DFT results

[r2SCAN+rVV10] C15 Mo2Zr (Fd-3m, #227): calculated band gap = 0.00 eV; vs measured: band gap = 0 eV (Laves, a metal, no gap)
[HSE06 hybrid DFT] Ga2In3BSb6 (P3m1, #156): calculated band gap = 0.00 eV
[HSE06 hybrid DFT] Ba3Mg2Cu2As4 (P-3m1), +1% uniaxial strain along [11-20]: calculated band gap = 0.92 eV
[v2-sregTM] TaWCo3Al3 (Pmm2): calculated band gap = 0.00 eV
[GGA-PBEsol] InCs2F5 (P4/mmm, #123), +1.5% biaxial strain in the (001) plane: calculated band gap = 5.08 eV
[GGA-PBEsol] Sn3Pt2 (R-3c, #167): calculated band gap = 0.00 eV
[DD-RSH-CAM] CS2 (carbon bisulfide) (P4_2/mnm, #136), +1.5% biaxial strain in the (001) plane: calculated band gap = 6.01 eV
[r2SCAN+SOC] Na2Cd2GeSn (P-6m2): calculated band gap = 0.00 eV
[PBEsol+DMFT] Co4RuZr (F-43m, #216), +2% biaxial strain in the (001) plane: calculated band gap = 0.00 eV
[HSE06+D3] H3PO4 (orthophosphoric acid) (Cm, #8), at 4 GPa: calculated band gap = 8.10 eV
[TASK] ordered Mg0.5Cd0.25Zn0.25S (P3m1, #156): calculated band gap = 3.57 eV
[r2SCAN meta-GGA] Sn4Co (P4/nbm, #125), +1% biaxial strain in the (001) plane (remark: doubtful): calculated band gap = 0.00 eV
[WC] ordered Mg0.25Zn0.75Se0.125S0.125Te0.75 (Cm, #8): calculated band gap = 1.35 eV
[HSE06 hybrid DFT] ordered Hf0.25Zr0.75O2 (P422, #89): calculated band gap = 5.52 eV
[PBE0] EuHCl (P4/nmm): calculated band gap = 2.69 eV
[SCAN] SnCd2HgS4 (Cmmm, #65): calculated band gap = 0.00 eV
[PBEsol+D3(BJ)] tetragonal CHN (I4mm): calculated band gap = 7.03 eV
[GFN1-xTB (tight binding)] CaAg2Br4 (C2/m, #12): calculated band gap = 2.37 eV
[DFT-LDA] ordered In0.125Ga0.875Te0.375Se0.625 (P3m1, #156), -1.5% biaxial strain in the (0001) plane (remark: doubtful: the gap is so narrow that the bands may be crossed or inverted): calculated band gap = 0.06 eV
[MN12-SX] CdCaOS (P6_3mc, #186): calculated band gap = 2.72 eV
[GGA-PBEsol] CoPtCu5 (R3m), +2.4% biaxial strain in the (0001) plane: calculated band gap = 0.00 eV
[vdW-DF-cx] ordered SrSi0.5Ge0.5H6 (R-3m, #166), -1.2% biaxial strain in the (0001) plane: calculated band gap = 1.12 eV
[HSE06 hybrid DFT] Cd2MgSbBi (Cmc2_1, #36): calculated band gap = 0.00 eV
[r2SCAN meta-GGA] Cu2Y2Sr3O5Se2 (I4/mmm, #139), on the lattice of Sr3Sc2Cu2O5Se2: calculated band gap = 1.77 eV